Calculated properties

cubic La3YO [Pm-3m], at 1.5 GPa; SCAN+rVV10; D(E) averaged from about 0.2 eV below to about 0.2 eV above EF 0.743 states/eV per atom
PtLi2In [P4/mmm]; DFT (PBEsol); D(E) averaged from about 0.2 eV below to about 0.2 eV above EF 0.347 states/eV per atom; Fermi-surface average of vF 8.066 10⁵ m/s; GH 31.89 GPa; Hill Young's modulus EH 82.75 GPa; elastic stiffness coefficient c11 123.2 GPa; elastic stiffness coefficient c12 91.04 GPa
rhombohedral BaNi3 [R-3m], +1% uniaxial strain along [0001]; hybrid DFT (HSE06); D(E) averaged from about 0.2 eV below to about 0.2 eV above EF 0.560 states/eV per atom; Fermi-surface average of vF 4.619 10⁵ m/s; energy relative to the unstrained structure 0.679 meV/atom; σ (uniaxial, tension positive) 1.218 GPa
monoclinic Pt6CdAg3 [Pm], +2.25% biaxial strain in the (010) plane, other dimensions held; DFT (r2SCAN); D(E) averaged from about 0.2 eV below to about 0.2 eV above EF 0.586 states/eV per atom; energy relative to the unstrained structure 20.62 meV/atom; mean in-plane stress σ∥ (positive = tensile) 8.508 GPa
Sc2MoAl3 [R-3m]; optB88-vdW; D(E) averaged from about 0.2 eV below to about 0.2 eV above EF 0.801 states/eV per atom
tetragonal InAlZn2 [P4/mmm], on the lattice of InAlSn2; optB88-vdW; D(E) averaged from about 0.2 eV below to about 0.2 eV above EF 0.488 states/eV per atom; Fermi-surface average of vF 9.495 10⁵ m/s
Ti6ZnGa [Pm-3]; DFT (PBEsol); D(E) averaged from about 0.2 eV below to about 0.2 eV above EF 0.781 states/eV per atom; GH 74.99 GPa; Hill Young's modulus EH 187.4 GPa; elastic stiffness coefficient c11 243.5 GPa; elastic stiffness coefficient c12 65.31 GPa; elastic stiffness coefficient c44 66.81 GPa
Ti2RhPtPb2 [P-6m2]; rev-vdW-DF2; D(E) averaged from about 0.2 eV below to about 0.2 eV above EF 0.789 states/eV per atom
orthorhombic Ni2Te [Cmcm]; DFT (r2SCAN); D(E) averaged from about 0.2 eV below to about 0.2 eV above EF 1.057 states/eV per atom
rhombohedral PdAu2Zn2 [R-3m], -1.5% biaxial strain in the (0001) plane, other dimensions held; r2SCAN+D3(BJ); D(E) averaged from about 0.2 eV below to about 0.2 eV above EF 0.194 states/eV per atom; energy relative to the unstrained structure 8.830 meV/atom; mean in-plane stress σ∥ (positive = tensile) -6.449 GPa
MgNbCu4 [F-43m]; r2SCAN+SOC; D(E) averaged from about 0.2 eV below to about 0.2 eV above EF 0.737 states/eV per atom
tetragonal Y2GaSb4 [P-4m2]; DFT (PBEsol); D(E) averaged from about 0.2 eV below to about 0.2 eV above EF 0.372 states/eV per atom; GH 28.25 GPa; Hill Young's modulus EH 73.03 GPa; elastic stiffness coefficient c11 106.5 GPa; elastic stiffness coefficient c12 57.71 GPa; elastic stiffness coefficient c13 45.89 GPa
hexagonal YCuGe [P63mc]; hybrid DFT (HSE06); D(E) averaged from about 0.2 eV below to about 0.2 eV above EF 0.124 states/eV per atom; GH 55.68 GPa; Hill Young's modulus EH 137.2 GPa; elastic stiffness coefficient c11 198.8 GPa; elastic stiffness coefficient c12 56.68 GPa; elastic stiffness coefficient c13 63.55 GPa
tetragonal HfScIn [P4/nmm]; DFT (r2SCAN); D(E) averaged from about 0.2 eV below to about 0.2 eV above EF 0.846 states/eV per atom
InScCu2O2Te2 [P4mm], at 15 GPa; DFT (PBEsol); D(E) averaged from about 0.2 eV below to about 0.2 eV above EF 0.192 states/eV per atom
orthorhombic TaCo [Cmcm]; DFT (r2SCAN); D(E) averaged from about 0.2 eV below to about 0.2 eV above EF 0.415 states/eV per atom; Fermi-surface average of vF 3.052 10⁵ m/s; Drude plasma energy ħω_p averaged over directions 3.193 eV; directionally averaged resistivity–mean free path product 21.73 10⁻¹⁶ Ω m²
L12 TaCo3 [Pm-3m], +0.75% biaxial strain in the (001) plane; DFT (PBEsol); D(E) averaged from about 0.2 eV below to about 0.2 eV above EF 0.990 states/eV per atom; Fermi-surface average of vF 2.521 10⁵ m/s; energy relative to the unstrained structure 1.693 meV/atom; mean in-plane stress σ∥ (positive = tensile) 3.031 GPa
VPd2 [Immm]; DFT (LDA); D(E) averaged from about 0.2 eV below to about 0.2 eV above EF 0.849 states/eV per atom; Fermi-surface average of vF 3.919 10⁵ m/s
hexagonal NbNi6Ga [P-6m2]; r2SCAN+rVV10; D(E) averaged from about 0.2 eV below to about 0.2 eV above EF 0.448 states/eV per atom
hexagonal Ti3Co2Ir3 [P-62m], -3.6% uniaxial strain along [0001]; DFT (PBEsol); D(E) averaged from about 0.2 eV below to about 0.2 eV above EF 0.986 states/eV per atom; energy relative to the unstrained structure 14.60 meV/atom; σ (uniaxial, tension positive) -9.726 GPa
tetragonal NbNi2Mg [P4/mmm]; LDA (VWN); D(E) averaged from about 0.2 eV below to about 0.2 eV above EF 0.721 states/eV per atom; Fermi-surface average of vF 3.244 10⁵ m/s
BaPt3Ni2 [P6/mmm]; DFT (r2SCAN); D(E) averaged from about 0.2 eV below to about 0.2 eV above EF 0.793 states/eV per atom
orthorhombic Pt5Al3 [Cmmm]; DFT (LDA); D(E) averaged from about 0.2 eV below to about 0.2 eV above EF 0.305 states/eV per atom
orthorhombic TaVGe [Fmmm], on the lattice of TaNbGe; r2SCAN+SOC; D(E) averaged from about 0.2 eV below to about 0.2 eV above EF 0.704 states/eV per atom
orthorhombic Sc3AlSi2 [Immm], +3.38% shear strain between [100] and [010]; optPBE-vdW; D(E) averaged from about 0.2 eV below to about 0.2 eV above EF 0.614 states/eV per atom; energy relative to the unstrained structure 6.550 meV/atom; shear stress component 3.273 GPa
tetragonal SrHg2In2 [I4/mmm], on the lattice of SrHg2Al2; r2SCAN+rVV10; D(E) averaged from about 0.2 eV below to about 0.2 eV above EF 0.309 states/eV per atom
orthorhombic Ir5Pt [Cmmm], +1% biaxial strain in the (001) plane; WC; D(E) averaged from about 0.2 eV below to about 0.2 eV above EF 1.035 states/eV per atom
orthorhombic MoPd2 [Immm]; DFT (LDA); D(E) averaged from about 0.2 eV below to about 0.2 eV above EF 0.704 states/eV per atom; Fermi-surface average of vF 4.544 10⁵ m/s
ScAsS2 [C2/c]; HISS; D(E) averaged from about 0.2 eV below to about 0.2 eV above EF 0.225 states/eV per atom
trigonal Mg6IrAg2 [P-3m1], on the lattice of Mg6IrRh2; WC; D(E) averaged from about 0.2 eV below to about 0.2 eV above EF 0.348 states/eV per atom
MoWGe4 [Cmmm], at 9 GPa; DFT (r2SCAN); D(E) averaged from about 0.2 eV below to about 0.2 eV above EF 0.156 states/eV per atom
monoclinic MgHg3RhNi [C2/m], at 12 GPa; mBEEF; D(E) averaged from about 0.2 eV below to about 0.2 eV above EF 0.393 states/eV per atom